monoclinic In2Al2PSbAs2 in Pm was studied in r²SCAN+D4, where its calculated band gap equals 1.1 eV.
Within TASK, Pb2CdSnTe4 in R3m (+1% uniaxial strain along [0001]) (remark: doubtful: the cell may not be fully relaxed) is found to have a calculated band gap of 0.6 eV.
Within HSE06, KInTe2 in I4/mcm (on the lattice of TlInTe2) is found to have a calculated band gap of 1.6 eV.
Within r2SCAN, cubic SrTiF6 in Fm-3m (in the unit cell of SrGeF6) is found to have a calculated band gap of 5.6 eV.